Computed values

crystal  symmetry  theory  result
trigonal germanium oxide (GeO₂)  P-3m1  rVV10  lowest optical phonon at the zone centre (negative if imaginary) 377.7 cm⁻¹
cubic RbLiO  F-43m  MVS  median energy of the optical transitions 7.458 eV